Formula & Symmetry & System & Method & Remark & Density of electronic states g(E) within roughly 0.4 eV on either side of the Fermi level [states/eV per atom] \\
\hline
PdNi & Pmmn & ↑↓↑↓ spin stacking of (010) planes & DFT (r2SCAN) & doubtful & 1.138 \\